r²SCAN predicts that Al2W3Ti3C4 (P3m1) has a mass per unit volume of 8.924 g/cm³, an average nearest-neighbor distance ⟨d_NN⟩ of 2.222 Å, an a of 3.028 Å, a lattice constant c of 18.68 Å and an avg. 1NN shell distance (W site) of 2.154 Å.

r²SCAN predicts that zinc-blende NbN has a mass per unit volume of 6.627 g/cm³, an average nearest-neighbor distance ⟨d_NN⟩ of 2.057 Å, an a of 4.750 Å and a minimum nearest-neighbour distance for Nb of 2.057 Å. Measurements on NbN (B1 (NaCl), Fm-3m) find a density of 8.43 g/cm³.

PBE gives In3AlAs4 (P3m1) a mass per unit volume of 4.971 g/cm³, an average nearest-neighbor distance ⟨d_NN⟩ of 2.601 Å, an a of 4.283 Å, a lattice constant c of 14.11 Å and an avg. 1NN shell distance (As site) of 2.628 Å.

r²SCAN predicts that GaSc2Al3N6 (Amm2) has a mass per unit volume of 4.659 g/cm³, an average nearest-neighbor distance ⟨d_NN⟩ of 2.019 Å, an a of 4.303 Å, a cell length b of 4.312 Å, a lattice constant c of 12.47 Å and a mean distance d_avg of the 6 nearest atoms from the Ga site of 2.135 Å.

PBE predicts that CsCl-type RuSi (Pm-3m) (ε_[110] = -3%, uniaxial) has a mass per unit volume of 8.540 g/cm³, an average nearest-neighbor distance ⟨d_NN⟩ of 2.496 Å, a minimum first-shell distance around Si of 2.496 Å, a longest center-to-vertex distance in the Si coordination polyhedron of 2.577 Å and an average transverse strain of 1.131 %. Measurements on unstrained RuSi (β, B2, Pm-3m) find a density of 8.5 g/cm³.

PBEsol gives RbLiTa2O6 (R32) a mass per unit volume of 7.363 g/cm³, an average nearest-neighbor distance ⟨d_NN⟩ of 2.109 Å, an a of 5.577 Å, a lattice constant c of 13.82 Å and a mean distance d_avg of the 3 nearest atoms from the Rb site of 2.693 Å.

PBEsol gives ReCuO4 (Fd-3m) a mass per unit volume of 6.598 g/cm³, an average nearest-neighbor distance ⟨d_NN⟩ of 1.794 Å, an a of 8.580 Å and a mean distance d_avg of the 8 nearest atoms from the Cu site of 2.764 Å. As measured, ReCuO4 (phase not stated) has a density of 5.7 g/cm³.

r²SCAN gives BiOF (Pbcm) a mass per unit volume of 9.176 g/cm³, an average nearest-neighbor distance ⟨d_NN⟩ of 2.344 Å, an a of 6.205 Å, a cell length b of 5.356 Å, a lattice constant c of 5.314 Å and a minimum nearest-neighbour distance for Bi of 2.254 Å. When BiOF (zavaritskite, P4/nmm) is measured, the density is 9 g/cm³ (synthetic).

PBE gives GeCO4 (F-43m) a mass per unit volume of 2.698 g/cm³, an average nearest-neighbor distance ⟨d_NN⟩ of 1.435 Å, an a of 7.153 Å and a mean distance d_avg of the 4 nearest atoms from the C site of 1.378 Å.

PBE predicts that AgNa2F4 (Cmmm) has a mass per unit volume of 3.380 g/cm³, an average nearest-neighbor distance ⟨d_NN⟩ of 2.160 Å, an a of 6.261 Å, a cell length b of 9.854 Å, a lattice constant c of 3.660 Å and a mean distance d_avg of the 4 nearest atoms from the Na site of 2.232 Å.

PBEsol gives NbAsO5 (P4/nmm) a mass per unit volume of 4.527 g/cm³, an average nearest-neighbor distance ⟨d_NN⟩ of 1.722 Å, an a of 6.725 Å, a lattice constant c of 4.021 Å and a mean distance d_avg of the 4 nearest atoms from the As site of 1.694 Å.

PBEsol gives ZnHgMgTe3 (C2221) a mass per unit volume of 5.848 g/cm³, an average nearest-neighbor distance ⟨d_NN⟩ of 2.718 Å, an a of 6.290 Å, a cell length b of 19.27 Å and a lattice constant c of 6.308 Å.

PBE predicts that BiCd2 (P6/mmm) has a mass per unit volume of 8.959 g/cm³, an average nearest-neighbor distance ⟨d_NN⟩ of 3.083 Å, an a of 5.034 Å, a lattice constant c of 3.664 Å and a mean distance d_avg of the 11 nearest atoms from the Cd site of 3.333 Å.

PBEsol predicts that half-Heusler FeTiSb has a mass per unit volume of 7.393 g/cm³, an average nearest-neighbor distance ⟨d_NN⟩ of 2.543 Å, an a of 5.873 Å and a mean distance d_avg of the 8 nearest atoms from the Fe site of 2.543 Å.

PBE gives InGa3N4 (Cm) a mass per unit volume of 6.170 g/cm³, an average nearest-neighbor distance ⟨d_NN⟩ of 1.990 Å, an a of 12.20 Å, a cell length b of 3.302 Å, a lattice constant c of 5.742 Å and an interaxial angle β in the conventional cell of 117.8 degrees.

PBE gives LaScO3 (I4/mcm) a mass per unit volume of 5.745 g/cm³, an average nearest-neighbor distance ⟨d_NN⟩ of 2.159 Å, an a of 5.731 Å, a lattice constant c of 8.163 Å and a mean distance d_avg of the 4 nearest atoms from the La site of 2.489 Å. Experiment gives LaScO3 (perovskite, Pnma) a density of 5.786 g/cm³ (from unit-cell volume).

PBEsol gives Cu3PS4 (Pc) a mass per unit volume of 4.150 g/cm³, an average nearest-neighbor distance ⟨d_NN⟩ of 2.162 Å, an a of 5.962 Å, a cell length b of 7.013 Å, a lattice constant c of 6.707 Å and an interaxial angle β in the conventional cell of 93.21 degrees.

r²SCAN predicts that SrGeCO (P3m1) has a mass per unit volume of 4.083 g/cm³, an average nearest-neighbor distance ⟨d_NN⟩ of 2.100 Å, an a of 3.878 Å, a lattice constant c of 5.878 Å and a mean distance d_avg of the 4 nearest atoms from the Sr site of 2.478 Å.

PBEsol gives InBSb2 (P3m1) a mass per unit volume of 6.060 g/cm³, an average nearest-neighbor distance ⟨d_NN⟩ of 2.426 Å, an a of 4.041 Å, a lattice constant c of 7.152 Å and an avg. 1NN shell distance (Sb site) of 2.389 Å.

r²SCAN predicts that PdTe2 (Pa-3) has a mass per unit volume of 8.100 g/cm³, an average nearest-neighbor distance ⟨d_NN⟩ of 2.761 Å, an a of 6.668 Å and a mean distance d_avg of the 4 nearest atoms from the Te site of 2.803 Å. When PdTe2 (Cd(OH)2 (C6) type, P-3m1) is measured, the density is 8.3 g/cm³ (single crystal, X-ray density).

PBE predicts that Pd3Ge (Pm-3m) has a mass per unit volume of 10.71 g/cm³, an average nearest-neighbor distance ⟨d_NN⟩ of 2.780 Å, an a of 3.931 Å and a mean distance d_avg of the 12 nearest atoms from the Ge site of 2.780 Å.

PBEsol gives Ni2RuPtSi4 (Pm) a mass per unit volume of 8.458 g/cm³, an average nearest-neighbor distance ⟨d_NN⟩ of 2.318 Å, an a of 5.496 Å, a cell length b of 3.114 Å, a lattice constant c of 6.032 Å and an interaxial angle β in the conventional cell of 90.13 degrees.

PBE predicts that CuHgH2O2 (P-4m2) has a mass per unit volume of 7.112 g/cm³, an average nearest-neighbor distance ⟨d_NN⟩ of 1.475 Å, an a of 4.872 Å, a lattice constant c of 2.933 Å and a mean distance d_avg of the 4 nearest atoms from the Hg site of 2.456 Å.

PBE gives hexagonal close-packed Zr a mass per unit volume of 6.474 g/cm³, an average nearest-neighbor distance ⟨d_NN⟩ of 3.189 Å, an a of 3.232 Å, a lattice constant c of 5.172 Å and a mean distance d_avg of the 12 nearest atoms from the Zr site of 3.211 Å. In the lab, Zr (P63/mmc) shows a density of 6490 kg/m³ (343 K) and a = 3.23, c = 5.14 Å (hcp, 298 K).